## antifluorite K2O
HSE06 results
computed band gap: 3.1 eV